Simulation summary

r2SCAN predicts that As1 In1 P1 Pd5 Y1 (P4mm, No. 99) has an atomic volume of 16.8 A^3/atom.
HSE06 predicts that BeCdSnSiP4 (I-4) has a calculated lowest direct band-gap energy E_dir of 2.135 eV.
HSE06+D3(BJ) gives SnF2O3S2 (P3121) a calculated electronic band gap of 1.07 eV.
PBEsol predicts that Mn13Co2 (C2/m) (at 5 GPa) (remark: doubtful) has a largest Co–ligand distance in the first coordination shell of 2.438 Å and a volumetric change of -2.279 %.
MS-B86bl gives Mo3VS8 (P-6m2) (-1.5% biaxial strain in the (0001) plane) an average DOS within approximately ±0.4 eV of the Fermi level of 0.103 states/eV per atom, a spin polarization ratio near the Fermi energy of -36.50 % and a largest atomic spin magnetic moment of 0.938 μB.
HSE12s predicts that Co1 Fe1 Mn1 Pt1 (Imm2, No. 44) (remark: doubtful: it relaxed to a cell whose proportions differ from the given one's by over 8%) has an atomic volume of 14.7 A^3/atom.
PET-OMat-S (machine-learned potential) predicts that Ca1 Co1 Cu4 O6 (Pmm2, No. 25) has an atomic volume of 11.5 A^3/atom.
rVV10 predicts that Nb1 Pt1 S8 Zr2 (Imm2, No. 44) has an atomic volume of 21.4 A^3/atom.
r2SCAN+D3(BJ) gives 1T-VSe2 (P-3m1) an atomic volume of 20.3 A^3/atom.
optPBE-vdW gives Ba4ZnAg2Al (Cm) (remark: doubtful: it includes the strain energy of another functional's geometry) an E_f of -0.26 eV/atom.
v2-sregTM gives Ge4 Pd1 Sc5 (P4/mmm, No. 123) (remark: doubtful: the average over energy may be far from the value at the Fermi level itself, and can even change the other way) an average DOS within approximately ±0.2 eV of the Fermi level of 0.767 states/eV per atom.
PET-OMAD-S (machine-learned potential) predicts that V4 W1 (I4/m, No. 87) has an atomic volume of 13.5 A^3/atom.
HSE06 gives As4 Cd5 P2 Rb2 Zn3 (Fmm2, No. 42) an E_f of -0.30 eV/atom.
PBEsol gives Au3 Ca4 Sb1 (I4/mmm, No. 139) a bulk modulus of 54 GPa.
PBEsol gives C2 Se1 Sn1 Zr4 (P-6m2, No. 187) (biaxially strained by -1.5% in the (0001) plane) an average DOS within approximately ±0.2 eV of the Fermi level of 0.315 states/eV per atom, a total energy per atom referenced to zero strain of 6.311 meV atom⁻¹ and a direction-averaged in-plane stress σ_ip (positive for tension) of -4.226 GPa.
r2SCAN+D3(BJ) gives Se5 Ti1 (Cmcm, No. 63) (at 1.5 GPa) a cell length a of 3.539 Å, a b lattice parameter of 13.04 Å, a lattice constant c of 12.01 Å, a mass per unit volume of 5.309 g/cm^3, an average distance from each atom to its closest neighbor of 2.485 Å and a distance from selenium to the closest atom in its first coordination shell of 2.332 Å.
r2SCAN+rVV10 gives Pt1 S8 Sn2 Zr1 (P3m1, No. 156) (uniaxial [1-100] strain of +3%) a directionally averaged hole effective mass (harmonic mean) of 3.013 m_e, a total energy per atom referenced to zero strain of 8.149 meV atom⁻¹ and a uniaxial normal stress (compression negative) of 4.016 GPa.
TPSS gives Ba2 Co1 O2 S2 Zn1 (P3m1, No. 156) (using the Sr2CoZnO2S2 cell parameters) a largest atomic spin magnetic moment of 2.158 μB.
optPBE-vdW gives Pb3 S2 Te1 (C2/m, No. 12) (ordered Immm structure) an energy relative to the C2/c ordering of 3.779 meV atom⁻¹.
PBEsol gives Cr1 N4 Ti4 (I4/m, No. 87) (under biaxial strain of +3.6% in the (001) plane, other dimensions fixed) an average DOS within approximately ±0.2 eV of the Fermi level of 0.517 states/eV per atom, a spin polarization ratio near the Fermi energy of -24.55 %, a largest atomic spin magnetic moment of 1.471 μB, a total energy per atom referenced to zero strain of 41.82 meV atom⁻¹ and a direction-averaged in-plane stress σ_ip (positive for tension) of 15.10 GPa.
HSE06 predicts that As2 Ni1 Ta6 (P-62m, No. 189) has a calculated electronic band gap of 0.00 eV.
SevenNet-0 (machine-learned potential) gives CsH3Cd2S2O10 (C2/m) (on the lattice of CsH3Cu2S2O10) an isotropic shear modulus μ (Hill approximation) of 12.98 GPa, a Hill-averaged Young's modulus of 33.46 GPa, a Poisson's ratio (Hill) of 0.289, a longitudinal sound speed in the polycrystalline material of 3.321 km s⁻¹, a transverse elastic wave velocity in the polycrystal of 1.810 km s⁻¹ and a Debye temperature Θ_D from the average sound velocity of 251.7 K.
PBEsol gives Al4 Co5 Mo2 Ni1 (I4/mmm, No. 139) (remark: without LO-TO splitting) a highest phonon wavenumber at q = 0 (without LO–TO splitting) of 413 cm-1.
r2SCAN gives Hf2NbSnS8 (P2/m) (-2% uniaxial strain along [001]) an average DOS within approximately ±0.4 eV of the Fermi level of 0.268 states/eV per atom.